Calculated properties

| Formula | Case | Theory | Remark | Result |
|---|---|---|---|---|
| B in place of Al paired with Sc in place of Al at the 180° domain wall on (11-20) in wurtzite AlN | the armchair inversion boundary, charge 0, defect at (0.333, 0.667, 0) and (-0.333, 0.333, -0.5) of the non-polar parent's cell, one defect per 107 Å² of wall | r2SCAN+rVV10 | not checked against measurements | E$_{bind}$ (defect–wall, positive when attractive) 0.093 eV; absolute energy difference between the two domains 0.096 eV |
| La substituting for Zr paired with an O vacancy at the 180° domain wall on (100) in polar orthorhombic (Pca2₁) ZrO$_2$ | with the tetragonal pattern reversed and the polar layers in register, charge +1, defect at (0, 0, 0) and (0.25, -0.25, 0.25) of the non-polar parent's cell, 3-fold O site, one defect per 51 Å² of wall | PBEsol on r2SCAN+rVV10 geometries | not checked against measurements; the wall slides freely from some places; uncorrected for its images' field, which can attract the wall | E$_{bind}$ (defect–wall, positive when attractive) 1.297 eV |
| substitutional Sc_Zr defect at the (010) 180° domain wall of Pca2_1 ZrO$_2$ | DW type: tetragonal pattern conserved with no polar-layer offset, charge: -1, defect position in nonpolar parent cell: (0, 0, 0), DW area per defect: 54 Å² | r2SCAN+rVV10 | not checked against measurements; the wall slides freely from some places; uncorrected for its images' field, which can attract the wall | E$_{bind}$ (defect–wall, positive when attractive) -0.002 eV |
| substitutional Y_Zr defect at the (010) 180° domain wall of Pca2_1 ZrO$_2$ | DW type: tetragonal pattern conserved with no polar-layer offset, charge: -1, defect position in nonpolar parent cell: (0, 0, 0), DW area per defect: 54 Å² | PBEsol on r2SCAN+rVV10 geometries | not checked against measurements; uncorrected for its images' field, which can attract the wall | E$_{bind}$ (defect–wall, positive when attractive) 0.158 eV; absolute energy difference between the two domains 0.000 eV |
| scandium replacing gallium paired with oxygen replacing nitrogen at the 180-degree domain wall on (21$\bar{3}$0) in wurtzite GaN | IDB* wall with one kink per 2.5 unit cells, moving by kink propagation, q = +1, defect sites (0.333, 0.667, 0) and (0.333, 0.667, -0.5) in the non-polar parent cell, wall area per defect 87 Å² | r2SCAN on r2SCAN+rVV10 geometries | not checked against measurements; uncorrected for its images' field, which can attract the wall | E$_{bind}$ (defect–wall, positive when attractive) 0.091 eV; absolute energy difference between the two domains 0.299 eV |
| substitutional La_Hf defect at the (100) 180° domain wall of Pca2_1 HfO$_2$ | DW type: tetragonal pattern conserved with no polar-layer offset, charge: -1, defect position in nonpolar parent cell: (0.5, 0, 0.5), DW area per defect: 51 Å² | LDA on r2SCAN+rVV10 geometries | not checked against measurements; the fixed cell favours places midway through a step; uncorrected for its images' field, which can attract the wall | E$_{bind}$ (defect–wall, positive when attractive) 0.068 eV |
| W in place of Hf at the 180° domain wall on (100) in polar orthorhombic (Pca21) Hf0.5Zr0.5O2 | with the tetragonal pattern reversed and the polar layers in register, cations ordered in planes that alternate along c, charge +2, defect at (0, 0, 0) of the non-polar parent's cell, one defect per 51 Å² of wall | r2SCAN on r2SCAN+rVV10 geometries | not checked against measurements; uncorrected for its images' field, which can attract the wall | E$_{bind}$ (defect–wall, positive when attractive) 0.169 eV; absolute energy difference between the two domains 0.006 eV |
| B_Ga–Sc_Ga defect pair at the (10$\bar{1}$0) 180° domain wall in wurtzite GaN | zigzag polarity-inversion boundary IDB*, defect charge 0, crystal coordinates (0.333, 0.667, 0) and (-0.667, -0.333, 0) on the nonpolar parent's axes, one defect per 99 Å² of interface | r2SCAN on r2SCAN+rVV10 geometries | not checked against measurements | E$_{bind}$ (defect–wall, positive when attractive) 0.263 eV; absolute energy difference between the two domains 0.000 eV |
| O vacancy at the 180° domain wall on (010) in polar orthorhombic (Pca2₁) Hf$_{0.5}$Zr$_{0.5}$O$_2$ | charge state 0, 4-fold O site, defect position (0.25, 0.25, 0.25) in the cell of the nonpolar parent phase, alternating cation layers along c, tetragonal pattern and polar-layer registry preserved, 1 defect/53 Å² of wall | r2SCAN on r2SCAN+rVV10 geometries | not checked against measurements | E$_{bind}$ (defect–wall, positive when attractive) -0.002 eV; absolute energy difference between the two domains 0.025 eV |
| Sc substituting for Al paired with an N vacancy at the 180° domain wall on (21$\bar{3}$0) in wurtzite AlN | IDB* wall with one kink per 2.5 unit cells, moving by kink propagation, q = +1, defect sites (0.333, 0.667, 0) and (0.333, 0.667, -0.5) in the non-polar parent cell, wall area per defect 82 Å² | r2SCAN on r2SCAN+rVV10 geometries | not checked against measurements; uncorrected for its images' field, which can attract the wall | E$_{bind}$ (defect–wall, positive when attractive) 0.247 eV; absolute energy difference between the two domains 0.211 eV |
| substitutional Hf_Zr defect at the (100) 180° domain wall of Pca2_1 ZrO$_2$ | with the tetragonal pattern reversed and the polar layers in register, charge 0, defect at (0, 0, 0) of the non-polar parent's cell, one defect per 51 Å² of wall | LDA on r2SCAN+rVV10 geometries | not checked against measurements | E$_{bind}$ (defect–wall, positive when attractive) 0.002 eV; absolute energy difference between the two domains 0.000 eV |
| substitutional Y_Hf defect at the (110) 180° domain wall of Pca2_1 Hf$_{0.5}$Zr$_{0.5}$O$_2$ | with the tetragonal pattern reversed and the polar layers in register, cations ordered in planes that alternate along c, charge -1, defect at (0, 0, 0) of the non-polar parent's cell, one defect per 74 Å² of wall | LDA on r2SCAN+rVV10 geometries | not checked against measurements; uncorrected for its images' field, which can attract the wall | E$_{bind}$ (defect–wall, positive when attractive) 0.039 eV; absolute energy difference between the two domains 0.001 eV |
| substitutional Te_Hf defect at the (010) 180° domain wall of Pca2_1 Hf$_{0.5}$Zr$_{0.5}$O$_2$ | opposite sign of tetragonal distortion in the two domains, no polar-layer offset, local Pbca structure, cations layered along [001], defect of charge 0 at fractional coordinates (0, 0, 0) of the paraelectric parent, wall area 53 Å² per defect | HSE06 on r2SCAN+rVV10 geometries | not checked against measurements | E$_{bind}$ (defect–wall, positive when attractive) 0.036 eV; absolute energy difference between the two domains 0.001 eV |
| substitutional Ge_Zr defect at the (010) 180° domain wall of Pca2_1 ZrO$_2$ | DW type: tetragonal pattern conserved with no polar-layer offset, charge: 0, defect position in nonpolar parent cell: (0, 0, 0), DW area per defect: 54 Å² | r2SCAN+rVV10 | not checked against measurements; the wall slides freely from some places | E$_{bind}$ (defect–wall, positive when attractive) 0.685 eV |
| Y substituting for Hf paired with an O vacancy at the 180° domain wall on (100) in polar orthorhombic (Pca2₁) HfO$_2$ | wall conserving the tetragonal pattern and polar-layer registry, q = +1 complex involving a 3-coordinate O site, at (0.5, 0, 0.5) and (0.25, -0.25, 0.25) in the paraelectric parent cell, one per 51 Å² of wall | PBEsol on r2SCAN+rVV10 geometries | not checked against measurements; the wall slides freely from some places; the fixed cell favours places midway through a step; uncorrected for its images' field, which can attract the wall | E$_{bind}$ (defect–wall, positive when attractive) 0.481 eV |
| substitutional Si_Hf defect at the (100) 180° domain wall of Pca2_1 Hf$_{0.5}$Zr$_{0.5}$O$_2$ | same tetragonal pattern in both domains, no polar-layer offset, cation species alternating by plane along [001], defect charge 0, site (0, 0, 0) of the nonpolar parent cell, wall area per defect 51 Å² | r2SCAN+rVV10 | not checked against measurements; the defect partly reverses its neighbours; the wall slides freely from some places; the fixed cell favours places midway through a step; the wall is held partway through a step, so it depends on the defects' spacing | E$_{bind}$ (defect–wall, positive when attractive) 0.369 eV |
| Al substituting for Hf paired with an O vacancy at the 180° domain wall on (100) in polar orthorhombic (Pca2₁) HfO$_2$ | wall conserving the tetragonal pattern and polar-layer registry, q = +1 complex involving a 3-coordinate O site, at (0, 0, 0) and (0.25, -0.25, 0.25) in the paraelectric parent cell, one per 51 Å² of wall | LDA on r2SCAN+rVV10 geometries | not checked against measurements; the wall slides freely from some places; the fixed cell favours places midway through a step; uncorrected for its images' field, which can attract the wall | E$_{bind}$ (defect–wall, positive when attractive) 0.250 eV |
| substitutional F_O defect at the (010) 180° domain wall of Pca2_1 HfO$_2$ | unflipped tetragonal distortion, zero polar-layer shift across the wall, q = +1, defect at x = 0.25, y = 0.25, z = 0.25 of the nonpolar parent cell, 4-fold O site, areal density 1/(53 Å²) on the wall | r2SCAN on r2SCAN+rVV10 geometries | not checked against measurements; uncorrected for its images' field, which can attract the wall | E$_{bind}$ (defect–wall, positive when attractive) 0.507 eV; absolute energy difference between the two domains 0.001 eV |